1. monoclinic Hf5TaC6 (space group C2/m): DFT (PBEsol) volume 12 Å3/atom
2. tetragonal TiNb (space group P4/nmm): PET-OMAD-S (machine-learned potential) volume 17 Å3/atom
3. tetragonal Na2TlPO4 (space group I-42m): r2SCAN meta-GGA volume 14 Å3/atom
4. monoclinic ordered In0.5Al0.25Ga0.25P0.5As0.5 (space group P2): HSE06 hybrid DFT volume 24 Å3/atom